When the reaction 2 WOCl4(g) + 3 H2(g) → W(s) + WO2Cl2(g) + 6 HCl(g) is calculated with ωB97M-V with measured sublimation enthalpies (remark: this method missed its lab check), the heat of reaction at 298 K (ΔH) is 0.44 eV.
We ran ωB97M(2) with measured sublimation enthalpies on the reaction Ni(Me-amd)2(g) + 4 (CH3)2NNH2(g) → Ni(s) + 2 C2H2(g) + 12 HCN(g) + 17 H2(g) (Me-amd: N,N'-dimethylacetamidinate) (remark: the same calculation in ωB97M-V missed its lab check) and found that its heat of reaction at 298 K (ΔH) is 17.78 eV.